Simulation summary

According to r²SCAN+D3(BJ)-ATM, MgO2 [Pa-3] has a formation energy of -1.91 eV/atom. In experiments on MgO2 (Pa-3), the formation enthalpy is -148.9 kcal/mol (298 K).

According to r2SCAN, Zn6In2N [Fm-3m] has a formation energy of 0.20 eV/atom.

According to optB88-vdW, In2La3Zn [No. 123] has a formation energy of -0.48 eV/atom.

At the LDA level, NiPdTi2 [No. 99] shows a formation energy of -0.43 eV/atom.

At the SevenNet-l3i5 (machine-learned potential) level, Rh4Zn3Al [I4/mmm] shows a formation energy of -0.62 eV/atom.

At the HSE06 level, CMgZr3 [No. 221] shows a formation energy of -0.43 eV/atom.

At the optB86b-vdW level, Ca3Hf3P4Sb2 [No. 2] (remark: doubtful: it includes the strain energy of another functional's geometry) shows a formation energy of -1.10 eV/atom.

At the rev-vdW-DF2 level, Cd3Sn3BiAs2Sb3 [Cm] shows a formation energy of 0.01 eV/atom.

According to r²SCAN-L, BaScMg2In2 [P-3m1] has a formation energy of -0.35 eV/atom.

At the HSE06+D3(BJ) level, Hf2TaVS4Se4 [C2/m] shows a formation energy of -1.37 eV/atom.

At the r²SCAN+SOC level, Al5As3GaSb3 [No. 156] shows a formation energy of -0.37 eV/atom.

At the PBEsol level, Hf2N2O [No. 139] shows a formation energy of -2.33 eV/atom.